When Ca6STeSe4 (C2/m) is calculated with DFT-r2SCAN, the V/N is 27 Å³/atom.